First-principles data

We ran PBE+rVV10L on Mo2S2SeTe [P3m1] (biaxially strained by +1% in the (0001) plane, cell otherwise fixed) and found that its CBM effective mass is 0.69 m_e.

When BaSrHf2O6 [Fm-3m] is calculated with DFT (PBEsol), the CBM effective mass is 0.45 m_e.

We ran PBEsol+D3(BJ) on KZnF3 fluoroperovskite and found that its CBM effective mass is 0.44 m_e.

We ran revPBE on ordered Sn0.5Si0.5C [P3m1] and found that its CBM effective mass is 0.41 m_e.

When HfPtS2Se2 [Imm2] is calculated with DFT (PBE), the CBM effective mass is 0.40 m_e.

When MgCdZnS3 [P3m1] is calculated with MS2, the CBM effective mass is 0.21 m_e.

When a sheet of SnS (+0.75% biaxial strain in its plane) is calculated with r2SCAN meta-GGA (remark: doubtful: it relaxed to a cell whose proportions differ from the given one's by over 8%), the CBM effective mass is 0.28 m_e.

When HfTiO4 [P-4m2] is calculated with DFT (PBEsol) (remark: doubtful), the CBM effective mass is 1.03 m_e.

When SnSi6C7 [R3m] (under an applied pressure of 2 GPa) is calculated with r2SCAN meta-GGA, the CBM effective mass is 0.44 m_e.

We ran DFT (PBE) on WO3 [Pm-3m] (-0.5% biaxial strain in the (001) plane) (remark: doubtful) and found that its CBM effective mass is 0.24 m_e. In experiments on unstrained WO3 (P21/c), the electron mass is 0.9 m_e (298 K, approximate value).

We ran DFT (PBEsol) on HfZr2TiO8 [P-4m2] and found that its CBM effective mass is 1.24 m_e.

When Li3SbTe3S [R3m] is calculated with PBEsol+SOC (remark: doubtful: the gap is so narrow that the bands may be inverted), the CBM effective mass is 0.36 m_e.